First-principles data

ScO(OH) [Cmc21] / r²SCAN+rVV10 / calculated E_gap: 5.0 eV